Crystal & Space group & Case & expt. & Functional & Remark & Result \\
\hline
Na₂MgIn₂S₅ & No. 160 & - & - & HSE & - & computed band gap 1.18 eV \\
RbMnI₃ & No. 74 & - & - & r²SCAN & - & largest atomic moment 4.51 μB; magnetisation 0.00 T; lead of parallel spins over the best other order -43 meV per magnetic atom \\
MoFe₄Al₈ & No. 139 & - & - & r²SCAN & - & density 5.00 g/cm³; cohesive energy 4.31 eV/atom; states at Fermi level 0.417 per eV per atom \\
YNi₂O₄ & No. 88 & - & - & r²SCAN & - & density 6.12 g/cm³; energy above competing phases 18 meV/atom; cohesive energy 5.66 eV/atom; states at Fermi level 0.12 per eV per atom \\
TaTe4I & P-1 & - & - & r2SCAN+rVV10 & - & computed band gap 0.44 eV \\
CoNpTe & No. 216 & - & - & r2SCAN+rVV10 & - & magnetic moment 0.00 μB per atom \\
LiCrS₂ & No. 164 & - & density 3.26 g/cm³ (ordered NiAs type, X-ray density, X-ray diffraction) & GGA-PBE & - & density 3.27 g/cm³; energy above competing phases -59 meV/atom; cohesive energy 3.99 eV/atom \\
MgTi₆Al & No. 187 & - & - & GGA-PBE & - & density 4.05 g/cm³; energy above competing phases 77 meV/atom; cohesive energy 4.64 eV/atom; states at Fermi level 1.37 per eV per atom \\
XA-type Fe₂CoSi & - & transition: Curie & - & r2SCAN linear response & - & mean-field Curie temperature by linear response 1495 K; Curie-Weiss temperature by linear response 1261 K; magnon bandwidth by linear response 993 meV; spin-wave stiffness by linear response 616 meV Å² \\
GdAl₂ & No. 227 & - & - & GGA-PBE & - & formation energy -0.53 eV per atom \\
CdMnS2 & Pna21 & - & - & a study of an altermagnet's splitting in HSE06 (with r2SCAN's k-mesh correction) & from a coarse k-mesh & mean altermagnetic splitting in HSE06 0.010 eV \\
NaEuPO₄ & No. 40 & - & - & r²SCAN & - & density 4.80 g/cm³; energy above competing phases 35 meV/atom; cohesive energy 5.37 eV/atom \\